DFT results

With DFT (r2SCAN), we obtain for Ru6 W1 (Immm) a volume of 14.1 Å³/atom.

With DFT-PBEsol, we obtain for Co2 Si3 Zr1 (I4/mmm) a density of states within about 0.4 eV of the Fermi level of 0.579 states/eV per atom.